Computed values

## Pb3SnGe2P6 (space group P31m)
PBE+D3(BJ) results
remark: doubtful: the cell and its end members may not have kept one structure
energy of mixing from PbSnP2 and PbGeP2 in the P3m1 structure: -4.291 meV/atom